crystal	symmetry	case	functional	remark	result
Sb2Se2Te	R3m, #160	Ge_Sb (next to 6 Se), 1 in 14	rVV10	-	substitution energy 0.38 eV
Ca5CdCu2	I4/mcm, #140	-	DFT-PBEsol	-	density of states within about 0.4 eV of the Fermi level 0.703 states/eV per atom
RbNiBr3	P63/mmc	(11-20) surface, 7.2 Å film	DFT-PBEsol	not the ground state	largest spin moment on one atom 1.369 μB
PScZr2(001) slab	Cmcm, #63	12.5 Å film	r2SCAN+SOC	-	density of states within about 0.2 eV of the Fermi level 0.905 states/eV per atom
Co3HfZr2(10-10) slab	P-3m1, #164	11.5 Å film	DFT-HSE06	doubtful	work function 3.55 eV
AuLa2Rh3Sb4	C222, #21	Zr_La, 1 in 6	DFT-HSE06	-	density of states within about 0.4 eV of the Fermi level 0.311 states/eV per atom
Ca2Ag2CuNi7	Pm	-	DFT-r2SCAN	-	density 7.661 g/cm³; mean distance to the nearest neighbour 2.573 Å; lattice constant a 4.918 Å; lattice constant b 4.894 Å; lattice constant c 6.936 Å; β of the conventional cell 90.25 °
Pt3Si	C2/m, #12	Ag_Pt (site 2 of 3), 1 in 24	optPBE-vdW	-	density of states within about 0.4 eV of the Fermi level 0.321 states/eV per atom